ZnVAsO6 in P-31c, no. 163, p-type conduction | r2SCAN + SOC | maximum power factor divided by relaxation time at 300 K: 29 ×10¹⁰ W/(m K² s) | maximum power factor divided by relaxation time at 600 K: 37 ×10¹⁰ W/(m K² s) | maximum power factor divided by relaxation time at 900 K: 39 ×10¹⁰ W/(m K² s)
SnS2 in Fd-3m, no. 227, electrons in the conduction band | HSE06 + SOC | maximum power factor divided by relaxation time at 300 K: 8.6 ×10¹⁰ W/(m K² s) | maximum power factor divided by relaxation time at 600 K: 23 ×10¹⁰ W/(m K² s) | maximum power factor divided by relaxation time at 900 K: 41 ×10¹⁰ W/(m K² s)
Rb2Au3Tl in Pmma, holes | r2SCAN + SOC (remark: The undoped crystal's own electrons and holes change the coefficient by 10 μV/K or more up to 10²⁰ per cm³ at 300 K, up to 10²⁰ at 600 K and up to 10²¹ at 900 K, and the second set's often at heavier doping and lower temperature too. Those values, of which some even have their sign reversed, hang on the overlap, and on giving electrons and holes the same relaxation time. r2SCAN can close a real gap. HSE06 gives these bands no gap) | maximum power factor divided by relaxation time at 300 K: 0.60 ×10¹⁰ W/(m K² s) | maximum power factor divided by relaxation time at 600 K: 1.7 ×10¹⁰ W/(m K² s) | maximum power factor divided by relaxation time at 900 K: 3.0 ×10¹⁰ W/(m K² s)
LiMg2Ga in Fm-3m, no. 225, electrons in the conduction band | HSE06 + SOC | maximum power factor divided by relaxation time at 300 K: 1.4 ×10¹⁰ W/(m K² s) | maximum power factor divided by relaxation time at 600 K: 4.6 ×10¹⁰ W/(m K² s) | maximum power factor divided by relaxation time at 900 K: 9.6 ×10¹⁰ W/(m K² s)
CsCl-type ZrZn, p-type conduction | HSE06 + SOC | maximum power factor divided by relaxation time at 300 K: 16 ×10¹⁰ W/(m K² s) | maximum power factor divided by relaxation time at 600 K: 41 ×10¹⁰ W/(m K² s) | maximum power factor divided by relaxation time at 900 K: 46 ×10¹⁰ W/(m K² s)
LiBiO2 in Ibam, electrons | HSE06 + SOC | maximum power factor divided by relaxation time at 300 K: 15 ×10¹⁰ W/(m K² s) | maximum power factor divided by relaxation time at 600 K: 42 ×10¹⁰ W/(m K² s) | maximum power factor divided by relaxation time at 900 K: 68 ×10¹⁰ W/(m K² s)
ZnGa2Te3Se in P1, holes | r2SCAN + SOC | maximum power factor divided by relaxation time at 300 K: 6.3 ×10¹⁰ W/(m K² s) | maximum power factor divided by relaxation time at 600 K: 22 ×10¹⁰ W/(m K² s) | maximum power factor divided by relaxation time at 900 K: 40 ×10¹⁰ W/(m K² s)
Zn2SnGeP4 in I-4, electrons | r2SCAN + SOC | maximum power factor divided by relaxation time at 300 K: 22 ×10¹⁰ W/(m K² s) | maximum power factor divided by relaxation time at 600 K: 70 ×10¹⁰ W/(m K² s) | maximum power factor divided by relaxation time at 900 K: 120 ×10¹⁰ W/(m K² s)